When CsCl-type AgMg is calculated with LDA+SOC, the calculated band gap is 0.00 eV. In the lab, it shows a band gap of 0 eV (metallic, no gap). We ran vdW-DF2 on monoclinic TaWCoAl₆ (P2) and found that its density of states within about 0.2 eV of the Fermi level is 0.492 states/eV per atom. When C38H22 (P21/c) is calculated with r²SCAN+D3(BJ) (remark: doubtful: the cell isn't fully relaxed), the calculated smallest direct gap is 1.480 eV. We ran PET-MAD-S 1.6 (machine-learned potential) on tetragonal In₃BSb₄ (P4/mmm) and found that its elastic constant C11 is 77.38 GPa, its elastic constant C12 is 38.04 GPa, its elastic constant C13 is 20.57 GPa, its elastic constant C33 is 79.02 GPa and its elastic constant C44 is -17.46 GPa. We ran HSE06 on hexagonal La₂GaAl₂Pb (P-6m2) (on the lattice of La2GaAl2Ge) and found that its density of states within about 0.2 eV of the Fermi level is 0.334 states/eV per atom. When tetragonal Mg₂GdLi (I4/mmm) (on the lattice of Mg2GdAg) is calculated with HSE06, the net moment is 0.00 μB/atom. When orthorhombic Cs₃TaO₄ (Imm2) is calculated with DD-r²SCANH, the calculated smallest direct gap is 6.439 eV. We ran PET-OMat-S (machine-learned potential) on tetragonal Ta₄VMn₅ (P4/mmm) (+2% biaxial strain in the (001) plane, other dimensions held) and found that its energy relative to the unstrained cell is 18.29 meV/atom and its mean in-plane stress, positive in tension is 10.15 GPa.